Calculated properties

Ru(0001) (clean surface), reaction Ru(tmm)(CO)3 → Ru(tmm)(CO)3* (between the inhibitors; Ru(tmm)(CO)3 = tricarbonyl(trimethylenemethane)ruthenium) at a full inhibitor layer of (tert-butyl)(dimethylamino)dimethylsilane (bound by SiMe2(tBu)(NMe2) → SiC8H20N* + ½ H2; 1.9 per nm²), 1.57 nm² cell, gas at 10 Pa by transition-state theory on rev-vdW-DF2//r2SCAN+rVV10 (remark: not checked against measurements; from a constrained structure, not a true saddle; the inhibitors move aside, over an unknown barrier; the top may be a constrained point on the way into the layer; with estimated vibrations) → common logarithm of the net per-site reaction rate in s⁻¹ at 150 °C, competition from other reactions ignored -16.1, common logarithm of the net per-site reaction rate in s⁻¹ at 250 °C, competition from other reactions ignored -13.4, common logarithm of the net per-site reaction rate in s⁻¹ at 350 °C, competition from other reactions ignored -11.5
bare noncrystalline HfO<sub>2</sub>, tetrakis(dimethylamido)hafnium adsorbed on a full inhibitor layer of butanethiol (bound by BuSH → C4H9S* + H*; 0.8 per nm²), 1.19 nm² cell by optB88-vdW//r2SCAN+rVV10 (remark: not checked against measurements; one patch of a glass that a learned potential made) → energy change on adsorption of the intact molecule (negative if bound) -3.09 eV
methylated amorphous SiO2 (a model of SiOCH), with 2.8 Si-CH3 and 1.4 OH per nm², N2H4 adsorbed on a full inhibitor layer of acetic acid (bound by AcOH + OH* → C2H3O2* + H2O; 0.7 per nm²), 1.45 nm² cell, gas at 10 Pa by transition-state theory on rev-vdW-DF2//r2SCAN+rVV10 (remark: r2SCAN+rVV10 missed its lab check on layers' densities and losses; one patch of a glass that a learned potential made; the slab may have a lower form) → lg θ<sub>eq</sub> for molecular adsorption at 250 °C, with no reactions considered -8.7
bare Rh(111), reaction Hf(NMe2)4 → Hf(NMe2)3* + NMe2* (Hf(NMe2)4 = tetrakis(dimethylamido)hafnium) at a full inhibitor layer of butanethiol (bound by BuSH → C4H9S* + ½ H2; 7.0 per nm²), less one molecule per cell,, 0.99 nm² cell by r2SCAN+rVV10 (remark: not checked against measurements; a surface atom is drawn up, over an unknown barrier; from a constrained structure, not a true saddle; r2SCAN+rVV10's magnetism here may be an artefact; the reference layer relaxed to a lower form) → transition-state energy relative to the separated reactants 5.33 eV, E<sub>a</sub> from the adsorbed state 5.97 eV, transition-state energy difference between the inhibited and uninhibited surfaces (inhibited − uninhibited, each at its best site) 8.57 eV